{"compound": "Ru (0001), bare", "system": "reaction C2H5S* + H2 → EtSH + H* at a full inhibitor layer of ethanethiol (bound by EtSH → C2H5S* + ½ H2; 6.3 per nm²), supercell area of 1.57 nm²", "method": "rev-vdW-DF2//r2SCAN+rVV10", "remark": "r2SCAN+rVV10 missed its lab check on layers' densities and losses", "reaction energy (from the separated reactants to the adsorbed products) [eV]": 0.34, "reaction energy (from the separated reactants to the separated products) [eV]": 0.86, "desorption energy of the gaseous product [eV]": 0.52}